First-principles data

r2SCAN meta-GGA gives dilute-limit Ta incorporation in ordered TiGe1.5Si0.5 (No. 51) (remark: it replaces Ti) an enthalpy of solution at saturation of 0.61 eV and a volume change ΔV of 1.4 Å³ per solute atom. r2SCAN+rVV10 predicts that the (331) surface of Cs2TaCl6 (Fm-3m) (ending in 2 Cl over CsCl, from the bulk band edges) has an ionization energy of 4.27 eV. HSE06 hybrid DFT predicts that the random-alloy phase of Cu0.875Ag0.125GaS2 (No. 122) has a calculated band gap with SOC of 2.10 eV and a calculated Eg bowing factor of 0.43 eV. HSE06 hybrid DFT predicts that the (110) surface of LaNiBi (F-43m) (ending in LaNiBi over LaNiBi, from the bulk band edges) has an electron affinity of 2.96 eV. r2SCAN+U gives double perovskite Ca2NiWO6 a nearest-neighbour bond length d(W–O) of 1.92 Å, a nearest-neighbour bond length d(Ni–O) of 2.06 Å and a nearest-neighbour bond length d(Ca–O) of 2.32 Å. PBE0 predicts that the complex formed by N-site O and a H interstitial in β-Si3N4 (No. 176) (remark: the host may rearrange around O_N–H_i(0)) has a binding energy for (O_N-H_i)^{×} from O_N^{•} + H_i′ (energy released on pairing) of 2.63 eV. PBE0 predicts that the complex formed by O-site Cl and an O vacancy in monoclinic ZrO2 (No. 14) (remark: Cl_O–v_O(+5) may not be converged) has an ε(3+/5+) − Ev of 0.60 eV. r2SCAN meta-GGA gives dilute-limit Zn incorporation in beta-W (remark: it replaces W) an enthalpy of solution from the pure element of 0.98 eV, a volume change ΔV of -3.4 Å³ per solute atom and a strongest solute–vacancy binding energy among neighboring sites of 0.21 eV.